Within HSE06 hybrid DFT, the Cu–Mg complex (Cu_i–Mg_Hf) in monoclinic hafnium(IV) oxide (space group P2_1/c, No. 14) (charge +2, spin 1/2, about C1 symmetry, nucleus: O with 3 Hf at 2.03 to 2.19 Å, 2.72 Å from the atom with the most spin) is found to have a PAW-sphere p spin population of the atom of 0.045 electrons.
Al-site Pd in α-aluminum(III) oxide (charge -2, spin 1/2, about C1 symmetry, nucleus: O with 3 Al at 1.78 to 1.88 Å and 1 Pd at 2.41 Å, 2.41 Å from the atom with the most spin) was studied in HSE06 hybrid DFT, where its PAW-sphere p spin population of the atom equals 0.015 electrons.